calcium indium hafnium oxide (CaIn2HfO6) (space group #146), (10-14)-oriented surface, O termination above O and O, from the bulk band edges
functional: r²SCAN
electron affinity χ: 4.08 eV

cadmium beryllium telluride (CdBe4Te5) (space group #119), (001)-oriented surface, a half layer of Cd termination above Te, from the bulk band edges
functional: HSE
electron affinity χ: 1.81 eV

niobium ruthenium germanide (Nb2Ru3Ge2) (space group #160), (10-11)-oriented surface, Nb termination above Ru, Ge, Ru, Nb and Ru, from the bulk band edges
functional: r²SCAN
electron affinity χ: 3.17 eV

C8H12Li2N2O13 (space group P21/m), (100) surface, ending in 2 H over H2O4, from the bulk band edges
functional: r2SCAN+rVV10
electron affinity χ: 4.51 eV

magnesium cadmium telluride (MgCd3Te4) (space group #38), (001)-oriented surface, a half layer of Cd termination above 2 Te, from the bulk band edges
functional: HSE
electron affinity χ: 3.76 eV

Na3Mn2SbO6 (space group C2/m), (010) surface, ending in NaMn over 2 O, from the bulk band edges
functional: r2SCAN+U
electron affinity χ: 2.09 eV

barium manganese phosphide (BaMn2P2) (space group #139), (101)-oriented surface, a half layer of Ba termination above Mn, from the bulk band edges
functional: r²SCAN
electron affinity χ: 1.82 eV

BaFeN2 (space group Cmce), (010) surface, ending in Ba over 2 N, from the bulk band edges
functional: r²SCAN
remark: The ionisation energy lies outside the usual range, so it may be wrong
electron affinity χ: 0.64 eV

barium digermanate (BaGe2O5) (space group #64), (001)-oriented surface, Ba termination above 2 O, from the bulk band edges
functional: r²SCAN
electron affinity χ: 2.21 eV

copper monofluorophosphate (CuPO3F) (space group #2), (010)-oriented surface, a half layer of O termination above CuO, F, P, O, a half layer of O and F, from the bulk band edges
functional: r²SCAN
electron affinity χ: 5.86 eV

CaGeF6(01-12) slab (space group #148), F termination above 2 F, from the bulk band edges
functional: HSE
electron affinity χ: 2.58 eV

thallium gallium iodide (TlGaI4) (space group #14), (010)-oriented surface, I (out of GaI) termination above I, I, Ga (out of GaI), I, Tl, Tl, I, GaI, I, I, I, I, GaI and I, from the bulk band edges
functional: HSE
electron affinity χ: 3.45 eV

PtP2O6F2(0001) slab (space group #147), F termination above P, from the bulk band edges
functional: r2SCAN+rVV10
electron affinity χ: 5.02 eV

GeSbTe3(10-14) slab (space group #148), Te termination above Ge, from the bulk band edges
functional: HSE
electron affinity χ: 4.57 eV

Sr3(BO3)P (space group P63/mmc), (0001) surface, ending in half a plane of P over Sr, from the bulk band edges
functional: HSE
electron affinity χ: 2.77 eV

AgCr5S8 (space group P21/m), (001) surface, ending in Ag over 2 S, from the bulk band edges
functional: r²SCAN
electron affinity χ: 3.94 eV

Ta2La3N5S2(001) slab (space group #139), S termination above La, from the bulk band edges
functional: HSE
electron affinity χ: 4.58 eV

berlinite-type gallium phosphate(10-11) slab, a half layer of Ga termination above GaO, from the bulk band edges
functional: r²SCAN
electron affinity χ: 3.73 eV

cubic sodium tetraselenophosphate(110) slab, a half layer of Na termination above Se, from the bulk band edges
functional: r²SCAN
electron affinity χ: 2.77 eV

samarium erbium sulfide (SmEr3S6) (space group #11), (100)-oriented surface, S termination above Er, from the bulk band edges
functional: HSE
remark: 4f levels left out
electron affinity χ: 3.83 eV

Al2SbP(101) slab (space group #122), a half layer of Al termination above Sb, from the bulk band edges
functional: r2SCAN+rVV10
electron affinity χ: 3.88 eV

LaNiSb (space group F-43m), (100) surface, ending in Ni over LaSb, from the bulk band edges
functional: r²SCAN
electron affinity χ: 3.35 eV

CuInSiTe4 (space group I-4), (001) surface, ending in half a plane of Si over 2 Te, from the bulk band edges
functional: r2SCAN+rVV10
electron affinity χ: 4.01 eV

Sr2Sc2B4O11(010) slab (space group #2), O termination above SrO, from the bulk band edges
functional: HSE
electron affinity χ: 0.84 eV

Mo2SeS3(0001) slab (space group #187), S termination above Mo, S and Se, from the bulk band edges
functional: HSE
electron affinity χ: 4.42 eV

Rb2Pt3S4 (space group Fmmm), (001) surface, ending in Rb over 2 S, from the bulk band edges
functional: HSE
electron affinity χ: 1.57 eV

thallium tetrathiophosphate (Tl3PS4) (space group #62), (001)-oriented surface, Tl termination above S, 2 S (out of PS2), P (out of PS2) and 2 Tl, from the bulk band edges
functional: HSE
electron affinity χ: 3.13 eV

rock-salt BaO (space group Fm-3m), (110) surface, ending in half a plane of BaO over BaO, from the bulk band edges
functional: HSE
electron affinity χ: 0.46 eV
measured: BaO (Fm-3m): electron affinity = 1.3 eV

yttrium silver oxide (Y3AgO6) (space group #2), (1-10)-oriented surface, O termination above O and O, from the bulk band edges
functional: HSE
electron affinity χ: 4.69 eV

Na2UTeO7 (space group Ama2), (110) surface, ending in O over O and O, from the bulk band edges
functional: r²SCAN
electron affinity χ: 4.76 eV

calcium niobium oxide (CaNbO4) (space group #2), (100)-oriented surface, O termination above O and Ca, from the bulk band edges
functional: HSE
electron affinity χ: 3.18 eV

Li2Rb2GeO4(101) slab (space group #2), Li termination above 2 Rb, from the bulk band edges
functional: HSE
electron affinity χ: -0.38 eV